DFT results

silicon (111) surface strained by +1.4% with arsenic, hydrogen and antimony each occupying a third of the sites by our DFT code (r2SCAN) → ionization potential 5.06 eV, electron affinity χ_s 4.40 eV
F/diamond(111) at a strain of −1.5% by our DFT code (r2SCAN) → ionization potential 7.95 eV, electron affinity χ_s 3.55 eV
Si(111) surface with 2/3 ML NC and 1/3 ML H at a strain of +1% by VASP (HSE06) → ionization potential 7.89 eV